## Bi2S3 [C2/m]
DD-r²SCANH with spin-orbit coupling results
computed electronic band gap: 1.3 eV
lab value: Bi2S3 (Pnma): band gap = 1.3 eV (direct)

## LaSr3Ge4O12 [Im-3m, no. 229]
r²SCAN results
computed electronic band gap: 0.0 eV